initially clean ZrN(100) with 4.8 nm⁻² of N replaced, each by 3 Cl, removal of one surface atom as ZrCl4(g), 0.84 nm² surface cell / r2SCAN+rVV10 (remark: not checked against measurements; a rebuilt layer, which a real surface needn't reach; an upper bound) / minimum removal energy over the sites sampled, any ligands coming from the surface: 2.39 eV
I-covered Ru(10-10) at a coverage of 6.5 I atoms/nm², starting from the clean surface, removal of one surface atom as Ru(g), 0.92 nm² surface cell / r2SCAN+rVV10 (remark: not checked against measurements; an upper bound; its electronic state is in doubt; r2SCAN+rVV10's magnetism here may be an artefact) / minimum removal energy over the sites sampled, any ligands coming from the surface: 7.56 eV
hydroxylated β-Ga₂O₃(010) surface (initially 5.8 terminal OH nm⁻² and 5.8 bridging OH nm⁻²) at an adsorbed HF coverage of 5.8 nm⁻², removal of one surface atom as GaF3(g), 1.37 nm² surface cell / RPBE//r2SCAN+rVV10 (remark: not checked against measurements; an upper bound; the starting surface has a lower form) / minimum removal energy over the sites sampled, any ligands coming from the surface: 2.54 eV
H-capped 4H-SiC(0001) with 12.2 H per nm² swapped for I (one H on every top Si before exchange), removal of one surface atom as SiI4(g), 0.98 nm² surface cell / r2SCAN+rVV10 (remark: not checked against measurements; a rebuilt layer, which a real surface needn't reach; an upper bound; on the hexagonally stacked one of this polytype's two terraces) / minimum removal energy over the sites sampled, any ligands coming from the surface: 0.00 eV
12.8 Cl atoms nm⁻² on initially bare CoSi₂(111) ending in a Si-Co-Si trilayer, removal of one surface atom as CoCl3(g), 1.10 nm² surface cell / RPBE//r2SCAN+rVV10 (remark: not checked against measurements; a rebuilt layer, which a real surface needn't reach; an upper bound) / minimum removal energy over the sites sampled, any ligands coming from the surface: 3.12 eV
Ge(111)-H surface (one H on each top Ge atom) at an adsorbed HCl coverage of 0.8 per nm², removal of one surface atom as GeCl(g), 1.25 nm² surface cell / rev-vdW-DF2//r2SCAN+rVV10 (remark: not checked against measurements; a rebuilt layer, which a real surface needn't reach; an upper bound) / minimum removal energy over the sites sampled, any ligands coming from the surface: 4.20 eV
initially unpassivated, dimerized silicon (100) in the buckled p(2×2) structure, after adsorbing 1.7 sulfur atoms per nm², removal of one surface atom as Si(g), 1.18 nm² surface cell / r2SCAN+rVV10 (remark: not checked against measurements; an upper bound) / minimum removal energy over the sites sampled, any ligands coming from the surface: 5.30 eV
initially bare RuAl(110), after adsorbing 12.0 Cl per nm², removal of one surface atom as AlCl3(g), 1.00 nm² cell / RPBE//r2SCAN+rVV10 (remark: not checked against measurements; a rebuilt layer, which a real surface needn't reach; an upper bound; r2SCAN+rVV10's magnetism here may be an artefact) / minimum removal energy over the sites sampled, any ligands coming from the surface: -0.56 eV
rearranged, initially bare m-ZrO₂(001) slab with O replaced at an areal density of 2.8 nm⁻² by 2 Br per O, removal of one surface atom as ZrBr4(g), 1.07 nm² surface cell / r2SCAN+rVV10 (remark: not checked against measurements; a rebuilt layer, which a real surface needn't reach; an upper bound) / minimum removal energy over the sites sampled, any ligands coming from the surface: 4.30 eV
clean Si₀.₅Ge₀.₅(100)-p(2×2) with asymmetric dimers after uptake of 8.2 Br/nm², removal of one surface atom as SiBr4(g), 1.23 nm² surface cell / rev-vdW-DF2//r2SCAN+rVV10 (remark: not checked against measurements; a rebuilt layer, which a real surface needn't reach; an upper bound; one random arrangement of the alloy) / minimum removal energy over the sites sampled, any ligands coming from the surface: 2.43 eV
initially clean GaN(10-10) after adsorption of 6.1 H atoms per nm², removal of one surface atom as NH3(g), 0.99 nm² surface cell / rev-vdW-DF2//r2SCAN+rVV10 (remark: not checked against measurements; an upper bound) / minimum removal energy over the sites sampled, any ligands coming from the surface: 3.18 eV
Cl-covered Co(0001) at a coverage of 9.5 Cl atoms/nm², starting from the clean surface, removal of one surface atom as Co(g), 0.63 nm² surface cell / rev-vdW-DF2//r2SCAN+rVV10 (remark: not checked against measurements; an upper bound; its electronic state is in doubt) / minimum removal energy over the sites sampled, any ligands coming from the surface: 5.79 eV